DFT results

Within RPBE, the Σ3 (111)[1-10] symmetric tilt grain boundary in fluorite NiSi2 (pulled along its normal at 0 K with the lateral lattice held, 30-site bicrystal 3.8 Å across at its narrowest with boundaries 16 Å apart) (remark: not checked against measurements) is found to have a (σ_max − σ_max,bulk)/σ_max,bulk, bulk pulled the same way in its primitive cell of -53.1 %. the (30-31)[1-210] symmetric tilt grain boundary in hcp Ru (pulled along its normal at 0 K with the lateral lattice held, 60-site bicrystal 2.7 Å across at its narrowest with boundaries 12 Å apart) was studied in DFT (r2SCAN) (remark: not checked against measurements; a lower structure of the boundary may exist; the cell's two boundaries interact), where its (σ_max − σ_max,bulk)/σ_max,bulk, bulk pulled the same way in its primitive cell equals -38.0 %.